Calculations on ZrCo2Si2 (I4/mmm) with r2SCAN meta-GGA yield a volume of 13.3 Å³/atom.
Calculations on iron(III) tantalate (Cmmm) with r²SCAN+U yield a mass per unit volume of 7.45 g cm⁻³.
Calculations on CrTi3O6 (Ia-3) with r²SCAN+U+rVV10 yield an energy by which FM order is favored over the best competing order of 9 meV per magnetic atom.
With r2SCAN meta-GGA, we obtain for Ti2Ta4Ni2Si (I4/mcm) a magnetic moment of 0.00 μB per atom.
With r²SCAN+rVV10, we obtain for 1T-ZrSe2 (P-3m1) a volume of 25.6 Å³/atom.
Calculations on BaCdTe2 (I-42d) with r²SCAN+rVV10 yield a volume of 37.0 Å³/atom.
With r2SCAN meta-GGA, we obtain for ordered Mg0.5Zn0.5Pt (I4/mmm) a bulk modulus of 165 GPa.
With r2SCAN meta-GGA, we obtain for KFe(CN)3 (R-3m) a volume of 15.2 Å³/atom.